orthorhombic Hg3Au2S4 (C222, #21)
functional: r²SCAN+rVV10
density: 8.41 g/cm³
energy above competing phases: 99 meV/atom
cohesive energy: 2.55 eV/atom
states at Fermi level: 0.04 per eV per atom